First-principles data

Dy<sub>4</sub>Te<sub>3</sub>S<sub>4</sub> [C2/m] | HSE06 with spin-orbit coupling where it matters, averaged at 300 K, over all directions (remark: without spin-orbit coupling) | average effective mass of holes with the HSE06 hybrid functional 0.63 mₑ
SnBaO<sub>3</sub> [C2/c] | DFT-r2SCAN | magnetic moment per atom 0.0 μB/atom
AlIn<sub>3</sub>O<sub>6</sub> [R-3], gap: HSE06, wavelength: 589, thickness: 500 | r²SCAN+rVV10 with independent particles and HSE06's gap, at 589 nm | sub-direct-gap refractive index n(589 nm) 1.97 | refractive-index anisotropy Δn at 589 nm (when below the direct energy gap) 0.015
In<sub>4</sub>Sb<sub>3</sub>As [P-43m] | DFT-HSE06 | computed minimum direct band gap 0.23 eV | computed electronic band gap E<sub>g</sub> with SOC included 0.00 eV
Th<sub>3</sub>CaAs<sub>4</sub> [Pm-3m] | DFT-r2SCAN | incompressibility 93 GPa
V<sub>32</sub>N<sub>3</sub> [P2/m] | DFT-r2SCAN | formation energy per atom -0.3 eV per atom
Al<sub>2</sub>Sr<sub>3</sub>O<sub>6</sub> [R32], (10-14) facet | DFT-r2SCAN | E<sub>surf</sub> 1.2 J m-2
SnGe [F-43m] | r²SCAN+rVV10 | atomic volume 28 A^3/atom
CaNi27Si26 [Pm-3m] | DFT-r2SCAN | magnetic moment per atom 0.0 μB/atom
Os<sub>2</sub>Th<sub>4</sub>I<sub>3</sub> [P-3m1] | r²SCAN+rVV10 | magnetic moment per atom 0.0 μB/atom
Y<sub>5</sub>S<sub>2</sub> [C2/c] | DFT-r2SCAN | atomic volume 26 A^3/atom
Fe2RhB2 [P4/mbm], (100) surface | DFT-r2SCAN | E<sub>surf</sub> 2.4 J m-2
orthorhombic Y<sub>3</sub>Ge<sub>5</sub>, (031) facet | RPBE (remark: on the first side of (031), next to Ge and Y) | dissociative adsorption barrier of gas-phase H<sub>2</sub> (RPBE) 0.356 eV | RPBE energy barrier for H<sub>2</sub> dissociation from the molecularly adsorbed state 0.44 eV | transition-state energy E<sub>TS</sub> for dissociative adsorption of H<sub>2</sub> with the RPBE functional 0.36 eV | RPBE dissociative adsorption energy of H<sub>2</sub> (adjacent fragments) 0.14 eV
LiGe<sub>3</sub>SbTe<sub>5</sub> [R3m] | DFT-HSE06 | atomic volume 28 A^3/atom
Mo<sub>4</sub>W<sub>3</sub>Nb<sub>2</sub> [P-3m1], (10-10) facet | DFT-r2SCAN | WF 4.0 eV
Cd<sub>3</sub>O<sub>2</sub>Cl<sub>2</sub> [P2<sub>1</sub>/c] | r²SCAN+rVV10 | atomic volume 18 A^3/atom
TaMg<sub>2</sub>N<sub>3</sub> [C2/m], (10-1) facet | DFT-r2SCAN (remark: on (10−1), next to N and Ta) | ΔE‡_diss from H<sub>2</sub>(g) (r²SCAN) 0.399 eV | r2SCAN E<sub>act</sub> for H<sub>2</sub>_ads dissociation 0.46 eV | energy of the H<sub>2</sub> dissociation transition state with the r2SCAN functional 0.40 eV | adsorption energy ΔE<sub>ads</sub> of H<sub>2</sub> dissociated into neighboring fragments, calculated with r2SCAN -0.50 eV
Be<sub>16</sub>Zn<sub>15</sub>CdTe<sub>32</sub> [I-4m2], (100) facet | DFT-r2SCAN | E<sub>surf</sub> 0.5 J m-2
V<sub>16</sub>Zn<sub>15</sub>CaO<sub>48</sub> [P1] | DFT-HSE06 (remark: the magnetic order is undecided) | magnetic moment per atom 0.2 μB/atom
Bi<sub>2</sub>SeS<sub>2</sub> [R3m], (11-20) facet | r²SCAN+D4 | E<sub>surf</sub> 0.5 J m-2
SiTe [R3m] | DFT-HSE06 | computed minimum direct band gap 0.47 eV | computed electronic band gap E<sub>g</sub> with SOC included 0.10 eV [lab value: SiTe (amorphous): optical gap = 1.24 eV (mobility edge to mobility edge transition, pump-probe reflectivity)]
Rh2O3(II)-type Fe2O3 [Pbcn], (211) surface | r²SCAN+U | E<sub>surf</sub> 1.3 J m-2 [lab value: Fe2O3 (R-3c): mean surface energy = 1.357 J/m²]
ZrMgO<sub>3</sub> [R3c] | r²SCAN+rVV10 | ρ 4.77 g cm⁻³ | ΔE vs. competing phases 56 meV atom⁻¹ | cohesion energy 6.69 eV per atom
BiRbCl<sub>4</sub> [P2/c] | r²SCAN+rVV10 | incompressibility 17 GPa